DFT results

- Mo5V3 (P4/mmm, tetragonal): HSE06 hybrid DFT bulk modulus 262 GPa
- ZnTiF6 (Fm-3m): DFT (PBEsol) bulk modulus 92 GPa